Calculated properties

* 4H-SiC, boron–nitrogen complex (BC–NC), ground-state configuration in each charge state: DD-r²SCAN (remark: not checked against measurements) relaxation volume (charge 0) 2.2 Å³, slope of the formation energy with tensile biaxial strain in the (001) plane (charge 0) -64 meV/%, slope of the formation energy with tensile strain under uniaxial stress along [100] (charge 0, minimum over orientations) -27 meV/%, slope of the formation energy with tensile strain under uniaxial stress along [100] (charge 0, maximum over orientations) -22 meV/%
* monoclinic HfO₂ [No. 14], titanium–hydrogen complex (Ti_Hf–Hᵢ), ground-state configuration in each charge state: hybrid DFT (HSE06) (remark: the pair may not be bound; not checked against measurements) relaxation volume (charge -2, Fermi level at the valence band top) 1.9 Å³, relaxation volume (charge -2, Fermi level at the conduction band bottom) 1.8 Å³
* monoclinic InGaZnO₄ [No. 10], hafnium–oxygen complex (Hf_In–Oᵢ), cations ordered, energetically most favourable configuration at each charge: DFT (r2SCAN) (remark: not checked against measurements) relaxation volume (charge +1, Fermi level at the valence band top) 10.1 Å³, relaxation volume (charge +1, Fermi level at the conduction band bottom) 13.3 Å³, slope of the formation energy with tensile biaxial strain in the (001) plane (charge +1, Fermi level at the valence band top) -3 meV/%, slope of the formation energy with tensile strain under uniaxial stress along [100] (charge +1, Fermi level at the valence band top) -45 meV/%
* hexagonal Si [No. 194], substitutional titanium atom occupying the silicon site at the (0001) stacking fault of type I3 (T2), in the q = 0 charge state: r²SCAN (VASP) relaxation volume (far from the fault) 9.1 Å³
* wurtzite AlN [P63mc], O on N's site next to Si on Al's site, in its lowest form at each charge: hybrid DFT (HSE06) (remark: the pair may not be bound; not checked against measurements) relaxation volume (charge +2, Fermi level at the valence band top) -2.8 Å³, relaxation volume (charge +2, Fermi level at the conduction band bottom) 11.2 Å³, slope of the formation energy with tensile biaxial strain in the (001) plane (charge +2, Fermi level at the valence band top) 255 meV/%, slope of the formation energy with tensile strain under uniaxial stress along [100] (charge +2, Fermi level at the valence band top) 90 meV/%
* monoclinic ordered Hf₀.₅Zr₀.₅O₂ [No. 7], carbon–hydrogen complex (C_O–Hᵢ), chemically ordered alloy, most stable configuration at every charge state: DFT (r2SCAN) (remark: not checked against measurements) relaxation volume (charge -3, Fermi level at the valence band top) 11.8 Å³, relaxation volume (charge -3, Fermi level at the conduction band bottom) 5.6 Å³, slope of the formation energy with tensile biaxial strain in the (001) plane (charge -3, Fermi level at the valence band top) -128 meV/%, slope of the formation energy with tensile strain under uniaxial stress along [100] (charge -3, Fermi level at the valence band top) 41 meV/%